DFT results

compound; symmetry; functional; result
VCaF4; C2/c, #15; r²SCAN+U; "mh* along b 26 m_0; hole eff. mass (2° from c) 28 m_0"
AlMgLa3Se7; P6_3, #173; r²SCAN+rVV10; "hole eff. mass (ab plane) 1.2 m_0; c-axis hole effective mass 0.94 m_0"
VOF; P2_1/c, #14; r²SCAN+U; "hole effective mass at 8° from [10−1] 6.7 m_0; mh* along b 6.9 m_0; hole effective mass at 13° from [101] 9.7 m_0"
Fe2FrTe3; Cmcm, #63; r²SCAN+rVV10; "c-axis hole effective mass 0.98 m_0; hole eff. mass (a direction) 1.2 m_0; mh* along b 1.9 m_0"
Zr2BaLiF11; I4/m, #87; DFT-r2SCAN; "hole eff. mass (ab plane) 15 m_0; c-axis hole effective mass 5.2 m_0"
Cr2Mg2O7; P-1, #2; r²SCAN+U; "hole effective mass at 7° from [110] 4.9 m_0; hole effective mass at 13° from [1−10] 21 m_0"
PrSiBO5; P3_1, #144; DFT-r2SCAN; c-axis hole effective mass 0.87 m_0
ZrI2; P-1, #2; r²SCAN+rVV10; "hole mass mh at 7° off the b-axis 4.0 m_0; mh* (13° from a) 11 m_0; effective hole mass along a direction tilted 9° from the normal to the a–b plane 28 m_0"